Computed values

Within rev-vdW-DF2//r²SCAN+rVV10, the reaction InCl3(PEt3)* + 3 H* (on O) → In vacancy holding 3 H + InCl3(PEt3)(g) at a top In atom (originally bonded to 5 O) on (111)-oriented bixbyite In2O3 with a clean surface (1.78 nm² slab cell) (remark: not checked against measurements; a state may be metastable; the last uptake includes an O atom's return to its site) is found to have a desorption energy (E_des) of the etch product of 2.40 eV.
Within B3LYP-D4/C-PCM with no outer waters, the [Ru(C6H12NO4)(H2O)2]2+ cation in aqueous media (octahedral, doublet, ligand bound by 2 alcohol OH, 1 amine N and 1 carboxyl O, protonated at coordinated alcohol O ×2; ligand, in any protonation state: bicinate) is found to have a maximum harmonic frequency ω_max of 3800 cm⁻¹.
metal–ligand bond cleavage on Rh(211) (Rh(cyclo[C(CH2)CHCHCHCH])(chd)* → Rh(chd)* + cyclo[C(CH2)CHCHCHCH]*) (chd: 1,3-cyclohexadiene) was studied in r²SCAN+rVV10//rev-vdW-DF2 (remark: the same calculation in rev-vdW-DF2 missed its lab check; a bond is so stretched that an adsorbate may be little more than its pieces; no saddle, as the path falls straight to the products; the slab's lower magnetic state isn't used), where its Ea along the proposed path (from the adsorbed reactant) equals 0.17 eV.
Within harmonic transition-state theory on optB88-vdW//rev-vdW-DF2, the reaction Ir(C2H4)(Cp)* → Ir(C2H4)* + (Cp)* on Ir(211) (remark: the same calculation in rev-vdW-DF2 missed its lab check on barriers; no saddle, as the path falls straight to the products) is found to have a log₁₀(k_−1/s⁻¹), reverse step, per site with θ = 1 for each reacting adsorbate, T = 300 °C of 3.5.
Within r²SCAN on HSE06 geometries, Si_Hf in monoclinic HfO2 in P21/c (charge +1, spin 1/2, about C1 symmetry, nucleus: Hf with 7 O at 2.02 to 2.39 Å, 2.07 Å from the atom with the most spin) is found to have a N↑ − N↓ in the atom's Voronoi cell of -0.013 electrons.
Within rev-vdW-DF2, Ti(CH3NCH2)(N(CH3)2)3 adsorbed on Si-terminated C49-TiSi2(021) (axes a < c < b) is found to have a minimum bond length from adsorbed-species titanium to surface silicon of 3.08 Å, a shortest bond from adsorbate Ti to surface Ti of 3.19 Å, a minimum bond length from adsorbed-species carbon to surface silicon of 1.94 Å, a minimum bond length from adsorbed-species nitrogen to surface silicon of 1.84 Å, a longest Ti–N bond in the adsorbed species of 2.33 Å and a longest C–N bond in the adsorbed species of 1.49 Å.
Within r²SCAN+rVV10, the band of the symmetric Ga-C stretch of CH3 bonded to Ga (mixed with the motion of the slab's own bonds; 2 modes per cell) at the reacting site after the step O-H* + GaMe3 → O-GaMe2* + CH4 on α-cristobalite SiO2(101) slab bearing 4.9 single silanols (≡Si-OH) per square nanometer of surface (1.6 nm² per periodic cell) (remark: the product may have lower forms; less sure, as it couples to atoms that were held) is found to have a relative contribution of the named vibration to the band of 42 %.
Within DFT-r2SCAN, migration of the Hf interstitial in hexagonal La2O3 (path: the lowest for long-range travel within one plane, charge +4) (remark: it may have changed its form; not checked against measurements) is found to have an activation energy for migration under -2% biaxial strain in the (001) plane of 1.686 eV and an activation energy for migration under +2% biaxial strain in the (001) plane of 1.633 eV.
Within DFT-r2SCAN, the antiphase boundary on (111) in Pt3Ti in Pm-3m (with a shift of 1/2[1-10]) (remark: rough) is found to have a dilatation normal to the fault plane of 0.06 Å.
the reaction CH2NH2* → CHNH2* + H* on Al-terminated RuAl(100) was studied in rev-vdW-DF2 (remark: not checked against measurements), where its ΔrE for separately adsorbed species equals 1.13 eV.
Al_Hf in ZrHfO4 in Pc (polar orthorhombic phase, Hf and Zr in alternate (001) planes, charge 0, spin 1/2, about C1 symmetry, nucleus: O with 1 Al at 1.97 Å, 1 Hf at 2.04 Å and 1 Zr at 2.17 Å, 2.46 Å from the atom with the most spin) was studied in r²SCAN on HSE06 geometries (remark: a lower, rearranged state exists), where its quadrupolar coupling constant χ of oxygen-17 equals -1.52 MHz and its N↑ − N↓ in the atom's Voronoi cell equals 0.138 electrons.
Within DFT-r2SCAN, N_O-Al_Zn in ZnO (charge 0, Cs symmetry, atom: the defect's Al, with 1 N and 3 O as neighbours) is found to have an Einstein frequency along the stiffest axis (all other atoms fixed) of 529 cm⁻¹, an Einstein-oscillator wavenumber ν̃_E for one atom vibrating along its second-stiffest axis in an otherwise rigid lattice of 474 cm⁻¹ and a lowest vibrational wavenumber from the single-atom partial Hessian (all other atoms frozen) of 467 cm⁻¹.
Within rev-vdW-DF2, the step acac → CH3C(O)CHC(CH2)O + H with all species adsorbed on platinum (111) (acac: acetylacetonate) is found to have a C-H separation at the saddle point for the dissociating bond of 1.43 Å, an imaginary frequency of the transition state (magnitude, rigid slab) of 848 cm⁻¹, a net Bader charge of the adsorbate at the transition state of -0.24 e and a ΔZPE‡ (forward) of -0.16 eV.
Within DD-PBE0 on HSE06 geometries, C_i in zinc-blende SiGe (an ordered alloy, charge -1, spin 1/2, about Cs symmetry, nucleus: Si with 1 C at 1.78 Å and 3 Ge at 2.37 to 2.51 Å, 2.79 Å from the atom with the most spin) is found to have a N↑ − N↓ in the atom's Voronoi cell of 0.017 electrons.
Within HSE06 on r²SCAN+rVV10 geometries, wurtzite AlN with Ca on 4.17% of the cation sites and Zr on 4.17% of the cation sites (stress-free, one quasi-random Al44Ca2Zr2N48 cell, uniform polarization reversal through the layered hexagonal structure) is found to have a theoretical bandgap (at the transition state) of 3.68 eV.
Within one-shot HSE06 on r²SCAN+rVV10 orbitals and geometries, a free-standing (100) film of 8 cation layers cut from polar orthorhombic (Pca21) ZrO2 (polar axis c, with 2 H2O taken up on each face per 26 Å² cell) (remark: this method missed its lab check; sensitive to the arrangement of H; the k-mesh can miss a band edge) is found to have a mean bulk-based ionization potential (IP) of the top and bottom surfaces of 7.04 eV.
The reaction Zn(CH3)2(g) → ZnCH3* + CH3* (dissociative adsorption) at the two atoms of one dimer (bare As and bare As) on clean GaAs(001)-β2(2×4) (the dimer is a top one, 2.55 nm² cell) was studied in transition-state theory on HSE06-D3(BJ)//r²SCAN+rVV10 (remark: r2SCAN+rVV10 missed its lab check on barriers; a lower path may exist), where its log10 of the reaction rate per free site in s⁻¹ from the gas at 1 Torr and 400 °C equals -6.8, its log10 of the reaction rate per free site in s⁻¹ from the gas at 1 Torr and 550 °C equals -5.1, its log10 of the reaction rate per free site in s⁻¹ from the gas at 1 Torr and 700 °C equals -3.9, its log₁₀ of the first-order rate constant for reaction from the adsorbed state, in s⁻¹, at 400 °C equals -0.4, its log₁₀ of the first-order rate constant for reaction from the adsorbed state, in s⁻¹, at 550 °C equals 2.0 and its log₁₀ of the first-order rate constant for reaction from the adsorbed state, in s⁻¹, at 700 °C equals 3.6.
An H atom (of a hydroxyl; nearest O at 0.978 and 1.84 Å; its O has Ga at 1.90 Å (which has 4 O), Ga at 2.03 Å (5 O)) at interstitial H (charge +1; as a hydroxyl; nearest metals Ga at 2.3 Å, Ga at 2.4 Å, In at 2.6 Å, Ga at 3.0 Å and Ga at 3.0 Å) in amorphous phase of InGaZnO4 (3 K/ps quench) was studied in HSE06 on r²SCAN geometries (remark: such values missed their lab check, which had only other elements; a learned potential made the glass), where its quadrupolar coupling C_Q(²H) equals 0.249 MHz and its quadrupole asymmetry parameter η equals 0.04.
the aqueous cleavage of the Hf-O bond of Hf(OH)3-OTi(OH)3 (a cluster model of doped or mixed HfO2) by HF with H3O⁺ (microsolvated by 3 additional H2O, c(preassociated etchant) = 1 mol/L, entering ligand first adds to the metal center) was studied in ωB97M-V/SMD//B3LYP-D4 (remark: this method missed its lab check; no saddle was found, so a constrained structure stands in for it; includes the metal's uptake of water; the metal may hold too few waters; forms with a further bridge, which can be much lower, were left out), where its TS3 electronic energy (Hf-O bond breaks, vs. free reactants) equals -143.0 kJ mol⁻¹.
Within LAK on r²SCAN geometries, an O atom (bonded to 1 Ga and 2 Zn at 1.82 to 1.94 Å) in amorphous ternary oxide containing gallium and zinc in a mole ratio of 2 to 1 (defect-free quenched configuration #2) (remark: such values missed their lab check; a learned potential made the glass) is found to have a ¹⁷O quadrupolar coupling constant C_Q of 5.00 MHz.
Within PBE0-D3(BJ)//ωB97X-D3(BJ), the dissociative attachment process e + SnFBr3 → Br + SnFBr2⁻ in the gas phase (remark: not checked against measurements) is found to have a 0 K thermochemical limit for the reaction of -1.00 eV.
rutile TiO2 with 2 Bi for Ti and 1 O vacancy in 12 formula units (lowest arrangement found, stress-free, space group P1, the ideal rutile cell's axes a ≤ b) was studied in DFT (LDA) (remark: the same calculation in PBEsol on the r2SCAN+rVV10 structure missed its lab check; the rutile cell is partly reconstructed; the rutile cell can't hold a distortion that may lower it), where its a-axis high-frequency permittivity ε∞ equals 6.73, its electronic dielectric constant ε∞ along b equals 6.81 and its clamped-ion dielectric constant in the c direction equals 7.35.
O_i-Se_Si in Si (charge 0, atom: Se with 4 Si at 2.43 to 2.62 Å and 1 O at 2.91 Å, part of the defect) was studied in r²SCAN ΔSCF (remark: such values missed their lab check, which had only other elements; one k-point can split like atoms by about 0.3 eV), where its Se 3d initial-state CLS vs. Se_Si (q = 0) equals -0.11 eV.
Within r²SCAN-D4//ωB97X-D3(BJ), the gas-phase dissociative ionization e⁻ + Ag(PMe3) → Ag⁺ + PMe3 + 2 e⁻ (remark: not checked against measurements) is found to have a 0 K thermochemical limit for the reaction of 8.46 eV.
Within RPBE//rev-vdW-DF2, H2O adsorbed on Co/Si-terminated CoSi2(110) (remark: the same calculation in rev-vdW-DF2 missed its lab check) is found to have an adsorption energy, with more negative values meaning stronger binding of -0.19 eV.
Within rev-vdW-DF2, Mo(HCl)(NH)Cl adsorbed on Mo/N-terminated β-Mo2N(001) (remark: some starts fell apart, so it may be short-lived) is found to have a sum of net atomic Bader charges over the adsorbate of -0.60 e, a ΔΦ_ads at an area of 1.08 nm² per adsorbate of -0.69 eV and a highest harmonic vibrational frequency of the adsorbate of 3410 cm⁻¹.
Within rev-vdW-DF2//r²SCAN+rVV10, the reaction Al* + 3 F* + TMEDA(g) → Al vacancy + AlF3(TMEDA)(g) (TMEDA = tetramethylethylenediamine) at a top Al atom (originally bonded to 2 O and 2 F) on amorphous-phase Al2O3, θ(F) = 7.2 nm⁻² (1.11 nm² slab cell) (remark: not checked against measurements; one patch of a glass that a learned potential made; the surface is metastable, as it has a lower form) is found to have a ΔE_overall per atom removed of 0.77 eV.
Within r²SCAN molecular dynamics, the recoil ejection of Al from the surface of clean AlN(10-10) (one trajectory with 13.92 eV imparted along the outward normal to Al lying 0.21 Å below the uppermost atom and held to the surface by 3 Al-N bonds, 0.93 nm² surface cell at 0 K) is found to have a local magnetic moment in the atomic spheres of the Al at 5.49 fs of 0.00 Bohr magnetons, a local magnetic moment in the atomic spheres of the Al at 11.51 fs of 0.19 Bohr magnetons, a local magnetic moment in the atomic spheres of the Al at 17.22 fs of 0.21 Bohr magnetons, a local magnetic moment in the atomic spheres of the Al at 25.21 fs of 0.01 Bohr magnetons, a local magnetic moment in the atomic spheres of the Al at 34.24 fs of 0.01 Bohr magnetons and a local magnetic moment in the atomic spheres of the Al at 42.66 fs of 0.01 Bohr magnetons.
Within optB88-vdW//r²SCAN+rVV10, the reaction O-[C4H12NSi]* + Ti(NMe2)4 → O-Ti(NMe2)3* + [C4H12NSi]NMe2* (Ti(NMe2)4 = tetrakis(dimethylamido)titanium) at a full inhibitor layer of bis(dimethylamino)dimethylsilane (bound by SiMe2(NMe2)2 + H* → SiC4H12N* + C2H7N; 2.0 per nm²) on amorphous TiO2 with 4.1×10¹⁴ OH/cm² (in-plane cell area 1.46 nm²) (remark: not checked against measurements; one patch of a glass that a learned potential made) is found to have an energy change of reaction from isolated reactants to adsorbed products of -0.64 eV.
Within r²SCAN-D4//ωB97X-D3(BJ), the gas-phase addition reaction of RuO4 with BH3 giving RuH(O)3(BH2O) (remark: not checked against measurements; a species has a lower, rearranged form) is found to have a ΔH_rxn at 298 K of -73.4 kJ mol⁻¹.
Within rev-vdW-DF2, the reaction N2H4* → 2 NH2* on Ru(0001) precovered with 5.9 NH per nm² (1.02 nm² cell) (remark: this method missed its lab check on clean surfaces' barriers; the layer rearranges into a lower form than its reference) is found to have an Ea of the reverse step, with the products adsorbed apart as the reference of 2.02 eV.
Within binary-encounter-Bethe (BEB) theory on Hartree-Fock orbitals with an ωB97M-V threshold, gaseous dmap (name: 1-dimethylamino-2-propoxyl radical) is found to have a total electron-impact ionization cross section at the peak of 16.1 Å².